Calculations on the V_Cl^{×} defect (site 2 of 2) in AgCl6Na2Pb (R3) (supercell size: 30 atoms) with BEEF-vdW yield a density of states N(E) averaged over approximately E_F ± 0.4 eV of 0.280 states/eV per atom. Calculations on Ir3V (P6_3/mmc) with r2SCAN yield a formation enthalpy of -0.5 eV per atom. With HSE06, we obtain for Ga3Ni2RhZr3(10-10) surface (P-62m) (film 6.0 angstroms in thickness) (remark: doubtful: it includes the strain energy of another functional's geometry) an E_surf of 2.3 J m⁻². Calculations on the Cl_Te defect in Sb3Sc10Te3 (P-62m) (site fraction 1/6) with HSE06 yield a density of states N(E) averaged over approximately E_F ± 0.4 eV of 0.614 states/eV per atom. Calculations on the N_O defect (site 6 of 8) in O2Sn (P1) (6.25% N doping) with HSE06@PBE (remark: doubtful: differences from other cells or methods may come from unequal k-meshes, smearings or other settings) yield a highest spin moment of any atom of 0.320 Bohr magnetons. Calculations on a neutral Si-on-Co antisite in Y2RuCoSi2 (P-4m2) (24-atom cell) with r2SCAN+rVV10 yield a density of states N(E) averaged over approximately E_F ± 0.4 eV of 0.601 states/eV per atom. Calculations on the V_Co^{×} defect (next to 8 Fe) in Co2Fe (P4/mmm) (24-atom host supercell, Fe-rich regime) with r2SCAN yield a defect formation enthalpy ΔH_f of 1.9 eV. With BEEF-vdW, we obtain for O4STe(100) surface (Ima2) (film 9.9 angstroms in thickness) an E_vac − E_CBM of 4.6 eV. With PBEsol+DMFT, we obtain for CFe2Sn2Y2(010) surface (C2/m) (film 6.1 angstroms in thickness) a max. long-lived d moment (PM state) of 1.251 Bohr magnetons, a largest instantaneous d-electron local moment of 2.015 Bohr magnetons and a quasiparticle mass enhancement factor m*/m_b of 2.356. Calculations on La5InSc2O12 (P1) with HSE06 yield a calculated bandgap of 4.9 eV. With PET-OMat-S (machine-learned potential), we obtain for the V_Ir^{×} defect in CoIr2Rh9 (P4/mmm) (48-atom supercell, referenced to the pure elements) (remark: not the ground state) a defect formation enthalpy ΔH_f of 1.6 eV. With PBEsol, we obtain for the (10-10) surface of Cu3Sn2Bi (P63/mmc) (3.6 Å film) an E_surf of 0.6 J m⁻².